First-principles data

MnNbO4 (I-4m2); PBE; magnetic moment 0.66 μB per atom
CdFeBr4 (C2/m), sheet, 1 layer; HSE06; magnetic moment 0.67 μB per atom
Co2Ni3 (Immm), (001) surface, 12.2 Å film; LDA; magnetic moment 1.05 μB per atom
CoPt, slab model of the (11-20) surface, thickness ≈ 8 Å, indexed as {110} in the underlying cubic cell; r2SCAN; magnetic moment 1.21 μB per atom
FeCo2 (P-3m1); rSCAN; magnetic moment 2.13 μB per atom
K2NiF4-type Sr2CrO4; WC; magnetic moment 0.28 μB per atom
Mn2PAsS6 (Cm); PBE+D2; magnetic moment 0.80 μB per atom
Pt2Ni3, (100) film, about 8 Å thick ({211} on the underlying cubic axes), with Pd for the outermost Pt; LDA; magnetic moment 0.57 μB per atom
CrFe2 (P-3m1), (10-10) surface plane, 13.7-Å-thick slab; PBEsol; magnetic moment 1.27 μB per atom
L10 CoNi (P4/mmm), (110) surface plane, 10.3-Å-thick slab; PBEsol; magnetic moment 1.21 μB per atom
CrCo, slab model of the (110) surface, approximately 9 Å thick, {100} in cubic notation, with manganese replacing the outermost chromium; PBE (remark: doubtful); magnetic moment 0.59 μB per atom
MnZn (Pm-3m), (110) surface plane, 17.0-Å-thick slab; PBE (remark: not the ground state); magnetic moment 1.54 μB per atom
Mn2ZnAl (P4/mmm), (110) surface plane, 3.8-Å-thick slab; PBEsol; magnetic moment 1.69 μB per atom
Fe2Co2PtNi (P4/mmm), (110) surface, 8.2 Å film; PBE; magnetic moment 1.74 μB per atom
Ba2Mn2OSe2F2 (I4/mmm); AM05; magnetic moment 1.07 μB per atom
Hf2MnAs2 (Cm); r2SCAN; magnetic moment 0.67 μB per atom
MnFeTa2O8 (Cm); LAK; magnetic moment 0.73 μB per atom
wolframite-type MnMoO4 (P2/c); PBE (remark: not the ground state); magnetic moment 0.83 μB per atom
NaLaNi2O4 (Amm2), (010) surface plane, 3.6-Å-thick slab; PBE; magnetic moment 0.05 μB per atom
CoAg (R-3m), (10-10) surface, 6.2 Å film; BLYP; magnetic moment 0.86 μB per atom
fcc Co, (001) surface plane, 3.5-Å-thick slab; PBEsol; magnetic moment 1.78 μB per atom
L10 MnGa; PBE; magnetic moment 1.21 μB per atom
VGe2 (P6222), (0001) surface plane, 8.8-Å-thick slab; LDA; magnetic moment 0.20 μB per atom
PdNi2 (P-3m1), (10-10) surface plane, 9.1-Å-thick slab; PBE (remark: doubtful); magnetic moment 0.58 μB per atom
CoSi2, slab model of the (111) surface, ca. 12 Å thick, outermost silicon exchanged for tungsten; PBE (remark: doubtful); magnetic moment 0.08 μB per atom
NiCu3 (R-3m), (11-20) surface plane, 5.0-Å-thick slab; r2SCAN; magnetic moment 0.13 μB per atom
Co2AgCu4 (C2/m), (100) surface, 15.8 Å film; vdW-DF-C09; magnetic moment 0.47 μB per atom
MnCl3 (P3212), sheet, 1 layer; LDA (remark: not the ground state); magnetic moment 1.00 μB per atom
CdCrTe2 (R3m); PBEsol; magnetic moment 1.00 μB per atom
Ir2Ni (P-3m1), (0001) surface plane, 12.8-Å-thick slab; PBE; magnetic moment 0.25 μB per atom
2H-VS2, 2D sheet, 2-layer; vdW-DF; magnetic moment 0.30 μB per atom
Co2Pd (I4/mmm); PBEsol; magnetic moment 1.23 μB per atom